Computed values

| crystal | symmetry | system | theory | strain energy Es [meV per atom] | average in-plane normal stress (+ tensile, − compressive) [GPa] |
|---|---|---|---|---|---|
| Ca3SiO | Imma | -1% equibiaxial strain in (001) | DFT-r2SCAN | 1.973 | -1.545 |
| SnPb5S5Se | P3m1 | +3.6% equibiaxial strain in (0001) | PET-MAD-S 1.6 (machine-learned potential) | 15.01 | 2.528 |